| Formula | Case | Functional | Remark | Result |
|---|---|---|---|---|
| amorphous In-Zn oxide (In:Zn = 1:5) | O atom (bonded to 2 In and 2 Zn; 3.24 Å from the defect) at an O vacancy (charge +2; the missing O was bonded to 1 In and 3 Zn; nearest metals Zn at 2.4 Å, Zn at 2.5 Å, Zn at 2.7 Å, Zn at 3.1 Å and In at 3.1 Å) | HSE06 on r2SCAN geometries | such values missed their lab check; a learned potential made the glass; includes a lasting rearrangement of the glass | nuclear quadrupole coupling constant C_Q of ¹⁷O 3.96 MHz |
| elemental silicon | Bi–vacancy complex (Bi(Si)–V(Si)), charge 0, spin 1/2, about Cs symmetry, nucleus: Si with 4 Si at 2.36 Å, 3.83 Å from the atom with the most spin, mean of 2 alike | PBEsol on HSE06 geometries | the ground state is unsure; may be spin-contaminated | spin density integrated over the atom's Voronoi cell 0.026 electrons |
| heavily Si-doped GaAlAs2 (P-4m2) with 3.12% substitution on the Ga sublattice (3.4×10²⁰ cm⁻³) | long-range-ordered alloy, regularly spaced neutral dopants, constrained to the pristine r2SCAN cell, no SO coupling | LAK on r2SCAN geometries | not checked against measurements; the band is ill-defined at some k-points; the sampled k-points may miss some valleys | Fermi level relative to the conduction band minimum 0.297 eV |
| NH3 adlayer on Al-terminated NiAl(100) | 1.0 nm² surface supercell | harmonic free energies on rev-vdW-DF2 | not checked against measurements; rough, and ignores reactions | equilibrium coverage at 200 °C and 10 Pa NH3 3.0 per nm²; equilibrium coverage at 300 °C and 10 Pa NH3 0.0 per nm²; equilibrium coverage at 400 °C and 10 Pa NH3 0.0 per nm² |